{"compound": "Ta substituting for Si at the coincidence interface of Si-terminated CoSi2(111) with Ta-terminated WC-type TaN(0001)", "system": "one impurity atom per 0.86 nm², near-coincidence match of 7:12 surface cells, in-plane rotation 10.9°, misfit accommodated by straining TaN -2.2% and -2.2%", "method": "DFT-PBEsol", "remark": "not checked against measurements; an idealized interface, with no sites tried inside the TaN", "lowest segregation energy, referenced to a substitutional site in bulk CoSi2 (negative values favour segregation) [eV]": -0.57}
{"compound": "Mg replacing Si at the CoSi2(111)/graphene-bilayer coincidence interface (Si-terminated CoSi2)", "system": "solute density one per 1.10 nm², 3:7 coincidence cell, 10.9° rotation, graphene strained by 0.1% and 0.1%", "method": "rev-vdW-DF2", "remark": "not checked against measurements; an idealized interface, with no sites tried inside the graphene", "lowest segregation energy, referenced to a substitutional site in bulk CoSi2 (negative values favour segregation) [eV]": -1.00}
{"compound": "Al substituting for Co at the coincidence interface of Si-terminated CoSi2(111) with Si-terminated 3C-SiC(111)", "system": "substituting for Co 1.2 Å from the interface plane, one solute atom per 1.10 nm², matched at 9:13 surface cells, rotated by 13.9°, SiC strained by 1.5% and 1.5%", "method": "DFT-r2SCAN", "remark": "not checked against measurements; an idealized interface, with no sites tried inside the SiC", "solute binding energy relative to a substitutional site in bulk CoSi2, negative if bound [eV]": -0.85}
{"compound": "Ru substituting for Co at the Σ9 (221)[1-10] symmetric tilt grain boundary in fluorite CoSi2", "system": "substituting for Co 0.4 Å from the boundary plane, one solute atom per 1.27 nm²", "method": "DFT-r2SCAN", "remark": "not checked against measurements", "solute binding energy relative to a substitutional site in bulk CoSi2, negative if bound [eV]": -0.59}
{"compound": "Mo-for-Si substitution at the Ru(0001)/Si-terminated CoSi2(111) CSL interface", "system": "one solute per 0.86 nm² of interface, lattice-matched at 7:13 surface cells with a 5.2° twist, mismatch strain of 2% and 2% taken up by Ru", "method": "DFT-PBEsol", "remark": "not checked against measurements; an idealized interface, with no sites tried inside the Ru", "lowest segregation energy, referenced to a substitutional site in bulk CoSi2 (negative values favour segregation) [eV]": 0.00}